Calculations on YNi2Si2 (I4/mmm) with PBEsol (remark: not checked against measurements) yield a squared Drude plasma energy (along a) of 20.4 eV² and a squared Drude plasma energy (along c) of 34.8 eV².
With PBEsol, we obtain for theta-CuGa2 (remark: not checked against measurements) a squared Drude plasma energy (along a) of 71.3 eV² and a squared Drude plasma energy (along c) of 45.3 eV².
Calculations on rock salt PSn with r2SCAN (remark: not checked against measurements) yield a squared Drude plasma energy of 77.6 eV².
With r2SCAN + SOC, we obtain for ScPd (Pm-3m) (remark: not checked against measurements) a squared Drude plasma energy of 45.3 eV².
Calculations on Ru2Si2Y (I4/mmm) with r2SCAN (remark: not checked against measurements) yield a squared Drude plasma energy (along a) of 17.8 eV² and a squared Drude plasma energy (along c) of 30.2 eV².
With PBEsol, we obtain for ZrP (Fm-3m) (remark: not checked against measurements) a squared Drude plasma energy of 43.4 eV².
With r2SCAN + SOC, we obtain for AlAu (P21/m) (remark: not checked against measurements) a squared Drude plasma energy (xx, along a) of 24.2 eV², a squared Drude plasma energy (yy, along b) of 35.2 eV² and a squared Drude plasma energy (zz) of 60.0 eV².
With RPBE, we obtain for In2LiRu (Fm-3m) (remark: not checked against measurements) a squared Drude plasma energy of 32.4 eV².
Calculations on L21 InNi2Sc with r2SCAN (remark: not checked against measurements) yield a squared Drude plasma energy of 28.8 eV².
Calculations on L21 GeNi2Zn with r2SCAN (remark: not checked against measurements) yield a squared Drude plasma energy of 48.5 eV².
Calculations on LuPd2Si2 (I4/mmm) with RPBE (remark: not checked against measurements) yield a squared Drude plasma energy (along a) of 20.9 eV² and a squared Drude plasma energy (along c) of 44.5 eV².
With r2SCAN, we obtain for ScCu2Si2 (I4/mmm) (remark: not checked against measurements) a squared Drude plasma energy (along a) of 22.1 eV² and a squared Drude plasma energy (along c) of 17.6 eV².
Calculations on fcc Ca (Fm-3m) with r2SCAN (remark: not checked against measurements) yield a squared Drude plasma energy of 21.7 eV².
Calculations on CuNi2Ti (Pmmn) (with b the longer of the a and b axes) with r2SCAN (remark: not checked against measurements) yield a squared Drude plasma energy (along a) of 23.7 eV², a squared Drude plasma energy (along b) of 20.3 eV² and a squared Drude plasma energy (along c) of 9.65 eV².
Calculations on CRu3Sc (Pm-3m) with PBEsol (remark: not checked against measurements) yield a squared Drude plasma energy of 17.6 eV².
With RPBE, we obtain for Be2Re (P63/mmc) (remark: not checked against measurements) a squared Drude plasma energy (along a) of 25.8 eV² and a squared Drude plasma energy (along c) of 38.8 eV².